PET-OMat-S (machine-learned potential) predicts that S substituting for As in In4P2AsSb (I-42m) (1 in 4) has a ΔE_sub of -0.48 eV.
r2SCAN-L gives a zirconium-for-hafnium substitution (Zr_Hf) in rock salt HfN (No. 225) (1 out of 27) (remark: doubtful: it includes the strain energy of another functional's geometry) a ΔE_sub of -0.08 eV.
DFT-PBEsol predicts that a phosphorus-for-nitrogen substitution (P_N) (next to 4 Al) in ordered Sc₀.₄Al₀.₆N (No. 44) (1 out of 25) has a ΔE_sub of 2.80 eV.
DFT-HSE06 predicts that a lithium-for-cadmium substitution (Li_Cd) in Mg₂CdHgSe₄ (No. 156) (1 out of 4) (remark: doubtful: it includes the strain energy of another functional's geometry) has a ΔE_sub of 0.45 eV.
rev-vdW-DF2 gives an arsenic-for-tellurium substitution (As_Te) in HfTeH₂ (No. 160) (1 out of 16) (remark: doubtful: it includes the strain energy of another functional's geometry) a ΔE_sub of 0.79 eV.
PET-OMat-S (machine-learned potential) predicts that an antimony-for-bismuth substitution (Sb_Bi) in Sr₄PBiO (No. 107) (1 out of 5) has a ΔE_sub of -0.39 eV.
DFT-PBEsol predicts that P substituting for N in Ba3NF3 (P21/m) (1 in 4) has a ΔE_sub of -0.38 eV.
DFT-r2SCAN predicts that a zirconium-for-indium substitution (Zr_In) in GdInO₃ (No. 185) (1 out of 6) has a ΔE_sub of -3.91 eV.
MACE-MPA-0 (machine-learned potential) predicts that an arsenic-for-aluminum substitution (As_Al) in Al₂O₃ (No. 60) (1 out of 16) has a ΔE_sub of 6.45 eV.
r2SCAN+D3(BJ) gives a cadmium-for-gallium substitution (Cd_Ga) in AgGaP₂Se₆ (No. 163) (1 out of 4) a ΔE_sub of 0.28 eV.
DFT-HSE06 predicts that a magnesium-for-indium substitution (Mg_In) in In₂Ga₂AlAs₅ (No. 119) (1 out of 6) (remark: doubtful: it includes the strain energy of another functional's geometry) has a ΔE_sub of 0.42 eV.
MS1 gives a gallium-for-germanium substitution (Ga_Ge) in LaAg₂SnGe (No. 107) (1 out of 5) (remark: doubtful: it includes the strain energy of another functional's geometry) a ΔE_sub of -0.09 eV.
DFT-PBEsol predicts that Au substituting for Cd in MgCdSn2As4 (I-4) (1 in 8) has a ΔE_sub of 0.95 eV.
DFT-PBEsol predicts that a gold-for-zinc substitution (Au_Zn) in TiZnIn₂ (No. 123) (1 out of 8) has a ΔE_sub of -0.62 eV.
rSCAN predicts that an antimony-for-silicon substitution (Sb_Si) in SiO₂ (No. 182) (1 out of 12) (remark: doubtful: it includes the strain energy of another functional's geometry) has a ΔE_sub of 6.89 eV.
r2SCAN+rVV10 predicts that a hafnium-for-titanium substitution (Hf_Ti) in MnTiVSe₄ (No. 1) (1 out of 4) (remark: doubtful: it includes the strain energy of another functional's geometry) has a ΔE_sub of -0.47 eV.
DFT-r2SCAN gives a tungsten-for-bismuth substitution (W_Bi) in YCd₂BiO₆ (No. 146) (1 out of 4) a ΔE_sub of -4.75 eV.
PET-OMat-S (machine-learned potential) predicts that Hf substituting for Nb in CrTa2NbC4 (R3m) (1 in 4) has a ΔE_sub of -1.08 eV.
DFT (LDA) gives a zinc-for-nickel substitution (Zn_Ni) in BiNiF₆ (No. 148) (1 out of 4) (remark: doubtful: it includes the strain energy of another functional's geometry) a ΔE_sub of -2.24 eV.
DFT-r2SCAN gives an arsenic-for-antimony substitution (As_Sb) (site 1 of 3) in Sr₂Ni₃AuSb₄ (No. 21) (1 out of 12) a ΔE_sub of -0.21 eV.
PET-MAD-S 1.6 (machine-learned potential) gives a strontium-for-barium substitution (Sr_Ba) in Ba₂Mg₁₇ (No. 166) (1 out of 4) a ΔE_sub of 0.17 eV.
DFT-HSE06 predicts that a tantalum-for-niobium substitution (Ta_Nb) in Ba₂FeNbO₆ (No. 225) (1 out of 4) (remark: not the ground state; doubtful: it includes the strain energy of another functional's geometry) has a ΔE_sub of -0.56 eV.
DFT-PBEsol predicts that a zinc-for-aluminum substitution (Zn_Al) in In₂AlSb₃ (No. 1) (1 out of 6) has a ΔE_sub of 0.03 eV.
AM05 gives W substituting for Zr in Zr (Fm-3m) (1 in 27) (remark: doubtful: it includes the strain energy of another functional's geometry) a ΔE_sub of 1.31 eV.